Calculated properties

formula	symmetry	system	method	remark	result
Ba1 Bi3	Pm3̄m, #221	-	TASK	-	density of states within about 0.2 eV of the Fermi energy 0.580 states/eV per atom
ordered Mg₁.₅Zn₁.₅La	R3m, #160	-	PET-OMAD-S (machine-learned potential)	-	bulk modulus B_0 46 GPa
(1 1 1) Ir1 Rh3 surface	Pm3̄m, #221	6.6 Å thick layer	PBEsol+DMFT	-	highest long-lived on-site d-electron moment in the paramagnetic (PM) phase 0.188 μB; highest instantaneous on-site magnetic moment of the d electrons 1.327 μB; quasiparticle mass enhancement 1.204
Ni4 Si2 Zr3	P6̄2m, #189	-	HSE06	-	density of states within about 0.2 eV of the Fermi energy 0.566 states/eV per atom
AgAlSSe	I212121	Mg substituting for Al, 1 in 8	r²SCAN	doubtful: the moment doesn't fit the electron count, so bands are partly filled on this k-mesh	M_tot per cell 0.678 μB; largest atomic spin magnetic moment 0.071 μB
Bi2S2Te	R3m	Ti substituting for Bi (next to 3 S and 3 Te), 1 in 14	rev-vdW-DF2	doubtful	M_tot per cell 0.499 μB; largest atomic spin magnetic moment 0.416 μB
copper niobate	-	(100) slab, ca. 11 Å thick, in the ordered crystal's own setting	HISS	not the ground state	net magnetic moment μ 0.1 Bohr magnetons per atom
Ti2Co2Al	P4/mbm	-	MACE-MPA-0 (machine-learned potential)	-	elastic stiffness coefficient c44 58.41 GPa; ν (Hill average) 0.347; v_L (polycrystal) 6.086 km s⁻¹; isotropic aggregate V_S 2.946 km s⁻¹; θ_D^el 412.7 K
Bi1 La3 Se2	P3̄m1, #164	I incorporated on the Se sublattice (ISe), site fraction 1/8	WC	doubtful: it includes the strain energy of another functional's geometry	substitution energy 1.4 eV
(0 1 0) Au2 Pd1 Sb2 Sn2 surface	C2/m, #12	10.6 Å thick layer	r²SCAN+SOC	-	computed band gap 0.0 eV
Pt3 S2 Se6 V1	-	nanosheet	r²SCAN	-	ionization potential 5.5 eV
(1 1 0) Al1 Fe1 Hf1 Pt1 surface	F4̄3m, #216	8.7 Å thick layer	HSE06	-	net magnetic moment μ 0.5 Bohr magnetons per atom
(1 0 0) Ru1 Se1 Te1 surface	P2₁/c, #14	12.3 Å thick layer	HSE06	-	surface energy σ 0.9 J m-2
ScAgP2Se6	-	sheet	TM	-	ionization potential 5.8 eV
MgCo2B2	I4/mmm	Li substituting for Mg, 1 in 5	r²SCAN	-	substitution energy 0.5 eV
ordered Cd₀.₅Zn₀.₅S₀.₇₅Te₀.₂₅	R3m, #160	Cl incorporated on the Te sublattice (ClTe), site fraction 1/4	LDA	doubtful: it includes the strain energy of another functional's geometry	substitution energy -1.2 eV